DFT results

Li3Sr2PaSe6 (C2/m) by r2SCAN+rVV10 shifted to the HSE06 gap → index of refraction for b-polarized light (589 nm) 2.48, refractive index n at 9° from [100] (λ = 589 nm) 2.48, index of refraction at 589 nm almost perpendicular to the ab-plane 2.49
triclinic Sn2TiCsCl8 (No. 2) by r2SCAN+U+rVV10 shifted to the HSE06 gap → refractive index n at 47° from [100] (λ = 589 nm) 1.93, refractive index at 589 nm at 41° to the c axis 1.96, refractive index for 589 nm light polarised at an angle of 48° to the b-axis 2.07
rhombohedral KFeC2O6 (No. 148) by r2SCAN+U shifted to the HSE06 gap → n⊥c (λ = 589 nm) 1.87, nc(589 nm) 1.61
triclinic C19H10O3 (No. 2) by r2SCAN+rVV10 shifted to the HSE06 gap → refractive index n at 3° from [100] (λ = 589 nm) 1.59, refractive index for 589 nm light polarised at an angle of 44° to the b-axis 2.32, refractive index at 589 nm at 27° to the c axis 2.44
triclinic BaAsF7 (No. 2) by r2SCAN shifted to the HSE06 gap → refractive index for 589 nm light polarised at an angle of 22° to the b-axis 1.47, refractive index n at 48° from [100] (λ = 589 nm) 1.49, refractive index n at 42° from [100] (λ = 589 nm) 1.50
BaAgScS3 (Cmcm) by r2SCAN shifted to the HSE06 gap → real part of the refractive index for E ∥ a at 589 nm 2.78, index of refraction for b-polarized light (589 nm) 2.63, nc(589 nm) 2.78
CdSnSBr2 (Cmcm) by r2SCAN+rVV10 shifted to the HSE06 gap → real part of the refractive index for E ∥ a at 589 nm 2.55, index of refraction for b-polarized light (589 nm) 2.49, nc(589 nm) 2.57
Ga2La4O9 cuspidine by r2SCAN shifted to the HSE06 gap → refractive index at 589 nm at 35° to the c axis 1.91, refractive index n at 54° from [100] (λ = 589 nm) 1.92, index of refraction for b-polarized light (589 nm) 1.92
monoclinic SnNpBa2S6 (No. 14) by r2SCAN+rVV10 shifted to the HSE06 gap → refractive index n at 47° from [100] (λ = 589 nm) 2.93, refractive index at 589 nm at 12° to the c axis 2.94, index of refraction for b-polarized light (589 nm) 3.02
orthorhombic MgVO5As (No. 19) by r2SCAN shifted to the HSE06 gap → real part of the refractive index for E ∥ a at 589 nm 1.88, index of refraction for b-polarized light (589 nm) 1.75, nc(589 nm) 1.77
orthorhombic Ga2CdCl4 (No. 55) by r2SCAN+rVV10 shifted to the HSE06 gap → real part of the refractive index for E ∥ a at 589 nm 2.15, index of refraction for b-polarized light (589 nm) 2.09, nc(589 nm) 2.15
FrH2I (Pmmn) by r2SCAN+rVV10 shifted to the HSE06 gap → real part of the refractive index for E ∥ a at 589 nm 1.74, index of refraction for b-polarized light (589 nm) 1.79, nc(589 nm) 1.76
monoclinic IrSbS4 (No. 12) by r2SCAN+rVV10 shifted to the HSE06 gap → refractive index along a* (λ = 589 nm) 3.25, index of refraction for b-polarized light (589 nm) 3.73, nc(589 nm) 4.21
Bi2SnS4 (Pnma) by r2SCAN shifted to the HSE06 gap+SOC → real part of the refractive index for E ∥ a at 589 nm 4.23, index of refraction for b-polarized light (589 nm) 4.72, nc(589 nm) 4.67
rhombohedral UAc2TlS6 (No. 146) by r2SCAN+rVV10 shifted to the HSE06 gap → n⊥c (λ = 589 nm) 2.90, nc(589 nm) 2.98
tetragonal ZrPbLi2F8 (No. 82) by r2SCAN shifted to the HSE06 gap → n⊥c (λ = 589 nm) 1.62, nc(589 nm) 1.63
monoclinic LiS2 (No. 14) by r2SCAN shifted to the HSE06 gap → refractive index at 589 nm at 31° to the c axis 2.18, index of refraction for b-polarized light (589 nm) 2.54, refractive index n at 36° from [100] (λ = 589 nm) 2.55
rhombohedral C12H25Cl3CuN4 (No. 146) by r2SCAN+rVV10 shifted to the HSE06 gap → n⊥c (λ = 589 nm) 1.69, nc(589 nm) 1.76
orthorhombic ZnMgK2P2 (No. 72) by r2SCAN shifted to the HSE06 gap → real part of the refractive index for E ∥ a at 589 nm 2.83, index of refraction for b-polarized light (589 nm) 2.69, nc(589 nm) 2.87
rhombohedral CuBiO2 (No. 166) by r2SCAN shifted to the HSE06 gap → n⊥c (λ = 589 nm) 2.51, nc(589 nm) 2.30
Rb2CO3 (P21/c) by r2SCAN shifted to the HSE06 gap → refractive index at 589 nm at 30° to the c axis 1.50, index of refraction for b-polarized light (589 nm) 1.58, refractive index n at 21° from [100] (λ = 589 nm) 1.59
Rb3Ce2TbS6 (C2/m) by r2SCAN+rVV10 shifted to the HSE06 gap → refractive index n for 589 nm light polarised normal to (001) 1.98, index of refraction for b-polarized light (589 nm) 2.09, real part of the refractive index for E ∥ a at 589 nm 2.09
monoclinic TmDyLi2Se4 (No. 10) by r2SCAN shifted to the HSE06 gap → refractive index along a* (λ = 589 nm) 2.53, index of refraction for b-polarized light (589 nm) 2.68, nc(589 nm) 2.69
monoclinic PS2 (No. 5) by r2SCAN+rVV10 shifted to the HSE06 gap → refractive index n for 589 nm light polarised normal to (001) 2.44, index of refraction for b-polarized light (589 nm) 2.61, real part of the refractive index for E ∥ a at 589 nm 2.95